DFT results

Crystal	Symmetry	Functional	Percentage of solar radiation absorbed by an opaque slab [%]	Visible light transmittance of a 10 nm film [%]	Spectral width of the hyperbolic regime [eV]	Mean imaginary dielectric constant ε₂ due to interband transitions at wavelengths of 800 to 2500 nm
ScNiAs	Pnma, orthorhombic	r2SCAN	50	23	0.00	22